Computed values

orthorhombic Sc3ZnN (space group Imma), Zn_N[0] center, 30 atoms/cell by HISS (remark: doubtful: the moment doesn't fit the electron count, so bands are partly filled on this k-mesh) -> calculated gap between filled and empty levels 0.000 eV, net spin moment of the cell 0.750 μB, largest spin moment on one atom 0.092 μB
monoclinic CoCuF6 (space group C2/m), Ag_Cu center, site fraction 1/4 by vdW-DF-cx (remark: doubtful: the moment doesn't fit the electron count, so bands are partly filled on this k-mesh) -> calculated gap between filled and empty levels 0.000 eV
stannite-type Cu2ZnSnS4, Fe_Sn center, site fraction 1/4 by DFT-PBEsol -> calculated gap between filled and empty levels 0.000 eV
BaRuSbO6 (space group P312) by WC -> calculated gap between filled and empty levels 0.000 eV
stannite Cu2CdSnS4 by DFT-HSE06 -> calculated gap between filled and empty levels 1.110 eV
monoclinic La3NPSb (space group P2_1/m), Ce_La center (16-fold site), site fraction 1/12 by DFT-HSE06 -> calculated gap between filled and empty levels 0.000 eV
monoclinic In5Ga2P3Sb4 (space group Cm), V_Ga[0] center (site 2 of 2), 42 atoms/cell by DFT-r2SCAN -> calculated gap between filled and empty levels 0.000 eV
monoclinic Au3SnP7 (space group P2_1/m), Sb_P center (site 3 of 4), site fraction 1/28 by r2SCAN+rVV10 -> calculated gap between filled and empty levels 0.036 eV
monoclinic Ag2SnTe3 (space group Cc), As_Te center (site 3 of 3), site fraction 1/18 by DFT-PBEsol -> calculated gap between filled and empty levels 0.000 eV
LiFeSiO4 (space group Pc), neutral O vacancy (site 2 of 4), 28-atom cell by HISS -> calculated gap between filled and empty levels 2.680 eV, net spin moment of the cell 20 μB, largest spin moment on one atom 4.085 μB
hexagonal KAs4O6Br (space group P6/mmm), V_As[0] center, 36 atoms/cell by HISS (remark: doubtful: the run may have ended in a false, metastable or unconverged electronic or spin state) -> calculated gap between filled and empty levels 1.257 eV, net spin moment of the cell 3 μB
alpha-Bi2Se3 by rVV10 -> calculated gap between filled and empty levels 0.121 eV
orthorhombic YSc2N3 (space group Pmmn) by DFT (LDA) -> calculated gap between filled and empty levels 0.000 eV
pilsenite (Bi4Te3), Ge_Bi center (6-fold site), site fraction 1/16 by DFT-HSE06 -> calculated gap between filled and empty levels 0.000 eV
monoclinic ordered In0.25Al0.75N (space group P2_1), Si_N center (site 1 of 4), site fraction 1/16 by GW (G0W0 from r2SCAN) -> calculated gap between filled and empty levels 1.317 eV
orthorhombic AgCu2PS4 (space group Pmn2_1), Pd_Cu center, dopant: Pd, 25% by DFT-HSE06 -> calculated gap between filled and empty levels 1.159 eV, net spin moment of the cell 1 μB, largest spin moment on one atom 0.532 μB
orthorhombic CaScCuS2Te (space group Cmcm), Sb_Te center, site fraction 1/6 by DFT-HSE06 -> calculated gap between filled and empty levels 0.000 eV
chalcopyrite CdGeAs2, N_As center, site fraction 1/16 by r2SCAN+D3(BJ)-ATM -> calculated gap between filled and empty levels 0.093 eV
monoclinic MgZrGe2O7 (space group C2), O_i[0] center, 33 atoms/cell by DFT-PBEsol -> calculated gap between filled and empty levels 1.073 eV
thortveitite (Sc2Si2O7) (space group C2/m), Er substituting for Sc, 1 in 8 by DFT-HSE06 -> calculated gap between filled and empty levels 6.509 eV, net spin moment of the cell 3 μB, largest spin moment on one atom 2.962 μB
orthorhombic KTl (space group Cmce), V_Tl[0] center (4-fold site), 24 atoms/cell by DFT-r2SCAN -> calculated gap between filled and empty levels 0.000 eV
monoclinic MgPb2SnTe4 (space group P2/m), Mg_i[0] center, 32 atoms/cell by rVV10 -> calculated gap between filled and empty levels 0.000 eV
monoclinic Ag2FeSiS4 (space group Pc), In_Si center, site fraction 1/4 by PBE0 -> calculated gap between filled and empty levels 2.204 eV, net spin moment of the cell 17 μB, largest spin moment on one atom 3.872 μB
orthorhombic TlCuHfS3 (space group Cmcm), Br_S center (3-fold site), site fraction 1/18 by DFT-r2SCAN -> calculated gap between filled and empty levels 0.000 eV